First-principles data

Calculations on PbHfO3 [Pbam] with LAK yield a formation energy of -2.83 eV/atom.
With DFT (r2SCAN), we obtain for UO [Fm-3m] a formation energy of -2.58 eV/atom.
With HSE06+D3, we obtain for CrF3 [R-3c] (remark: D3 may have made this false) a formation energy of -3.07 eV/atom. When CrF3 (R-3c) is measured, the formation enthalpy is -1173 kJ/mol (298 K).
With r2SCAN+D4, we obtain for Be3Al2Si6O18 [P6/mcc] a formation energy of -3.11 eV/atom. As measured, it has a formation enthalpy of -9007 kJ/mol (beryl, 298 K).